Calculated properties

CaPdSn2 [Cmcm], r2SCAN structure, axes a < c < b | LAK | average Fermi velocity: 8.37 ×10⁵ m/s
hexagonal Mg3Ir [No. 185], r2SCAN lattice parameters and atomic positions | PBEsol | average Fermi velocity: 6.73 ×10⁵ m/s
tetragonal YNi4As2 [No. 136], r2SCAN lattice parameters and atomic positions | r2SCAN+SOC | average Fermi velocity: 2.74 ×10⁵ m/s
tetragonal Ta5Ga3 [No. 140], r2SCAN lattice parameters and atomic positions | r²SCAN | average Fermi velocity: 3.29 ×10⁵ m/s
L12 YTl3, r2SCAN lattice parameters and atomic positions | LAK | average Fermi velocity: 10.1 ×10⁵ m/s
hexagonal YCuPb [No. 186], r2SCAN lattice parameters and atomic positions | HSE06 | average Fermi velocity: 6.77 ×10⁵ m/s
hexagonal Zr2NiAs2 [No. 194], r2SCAN lattice parameters and atomic positions | r²SCAN | average Fermi velocity: 4.99 ×10⁵ m/s
cubic MgAg2In [No. 225], r2SCAN lattice parameters and atomic positions | HSE06 (remark: the lattice has imaginary phonons at 295 K in one or more functionals) | average Fermi velocity: 15.8 ×10⁵ m/s
orthorhombic Pt3Sb2 [No. 72], after r2SCAN structural relaxation, unit cell with c < a < b | r²SCAN | average Fermi velocity: 7.36 ×10⁵ m/s
hexagonal CaRh6As4 [No. 187], r2SCAN lattice parameters and atomic positions | r2SCAN+SOC | average Fermi velocity: 3.40 ×10⁵ m/s
hexagonal BaCu [No. 194], r2SCAN lattice parameters and atomic positions | r2SCAN+SOC (remark: without dispersion, so weakly bound layers or chains may lie too far apart) | average Fermi velocity: 4.89 ×10⁵ m/s
orthorhombic Y4C5 [No. 55], after r2SCAN structural relaxation, unit cell with c < a < b | PBEsol | average Fermi velocity: 4.42 ×10⁵ m/s